According to rev-vdW-DF2//r²SCAN+rVV10, (1,3-cyclohexadiene)(p-cymene)ruthenium adsorbed on a full inhibitor layer of bis(dimethylamino)dimethylsilane (bound by SiMe2(NMe2)2 + H* → SiC4H12N* + C2H7N; 2.1 per nm²) on amorphous SiO2 with 4.1 OH per nm² (1.45 nm² cell) (remark: not checked against measurements; one patch of a glass that a learned potential made; the slab has a lower form) has an energy change on adsorption of the intact molecule (negative if bound) of -0.73 eV.
At the optB88-vdW//r²SCAN+rVV10 level, (ethylcyclopentadienyl)(pyrrolyl)ruthenium adsorbed on a full inhibitor layer of acetic acid (bound by AcOH → C2H3O2* + ½ H2; 7.6 per nm²) on clean ruthenium (0001) surface (1.57 nm² cell) (remark: not checked against measurements) shows an energy change on adsorption of the intact molecule (negative if bound) of -0.70 eV.
According to HSE06-D3(BJ)//r²SCAN+rVV10, H2 adsorbed on β-Si3N4(0001) with 6.0 OH and 6.0 NH per nm², carrying the product of O-H* + MoO2Br2 → O-MoO2Br* + HBr (1.50 nm² cell) (remark: not checked against measurements; the reference surface relaxed to a lower form; the slab has a lower form) has an energy change on adsorption of the intact molecule (negative if bound) of -0.10 eV.
According to optB88-vdW//r²SCAN+rVV10, MoOCl4 adsorbed on a full inhibitor layer of (dimethylamino)trimethylsilane (bound by SiMe3(NMe2) + H* → SiC3H9* + C2H7N; 2.7 per nm²) on amorphous Al2O3 with 7.2 OH per nm² (1.11 nm² cell) (remark: not checked against measurements; one patch of a glass that a learned potential made; the slab has a lower form) has an energy change on adsorption of the intact molecule (negative if bound) of -0.92 eV.
At the rev-vdW-DF2//r²SCAN+rVV10 level, MoOCl4 adsorbed on a full inhibitor layer of 3-hexyne (bound by hexyne → C6H9* + ½ H2; 3.4 per nm²) on clean tungsten (110) surface (1.48 nm² cell) (remark: not checked against measurements; the adsorbed precursor is ionized, so this holds only at about one per cell) shows an energy change on adsorption of the intact molecule (negative if bound) of -1.41 eV.
At the rev-vdW-DF2//r²SCAN+rVV10 level, tetrakis(tert-butoxo)hafnium adsorbed on a full inhibitor layer of acetic acid (bound by AcOH → C2H3O2* + ½ H2; 6.7 per nm²), less one molecule per cell, on clean copper (111) surface (1.48 nm² cell) (remark: not checked against measurements) shows an energy change on adsorption of the intact molecule (negative if bound) of -0.63 eV.
According to optB88-vdW//r²SCAN+rVV10, MoF6 adsorbed on a full inhibitor layer of pyridine (bound by pyridine → C5H4N* + ½ H2; 4.5 per nm²) on bare TiN(100) surface (1.78 nm² cell) (remark: not checked against measurements; its electronic state is in doubt; the adsorbed precursor is ionized, so this holds only at about one per cell) has an energy change on adsorption of the intact molecule (negative if bound) of -2.17 eV.
According to optB88-vdW//r²SCAN+rVV10, methanesulfonic acid adsorbed on amorphous HfO2 surface with an OH density of 6.7 nm⁻² (1.19 nm² cell) (remark: not checked against measurements; one patch of a glass that a learned potential made) has an energy change on adsorption of the intact molecule (negative if bound) of -1.20 eV.